When monoclinic SrMnPt$_2$(CN)$_4$ in C2/m is calculated with r2SCAN, the ΔH$_f$ is -0.12 eV atom⁻¹.